Calculated properties

Q: What does r2SCAN+U+rVV10 give for VCaCs2Cl6 (Fm-3m)?
A: The electric field gradient Vzz at Cl is 7.13 ×10²¹ V/m², the EFG asymmetry parameter η at the Cl site is 0.00, the size of the Cl NMR quadrupolar coupling CQ is 14.1 MHz and the highest pure quadrupole resonance frequency of chlorine is 7.04 MHz.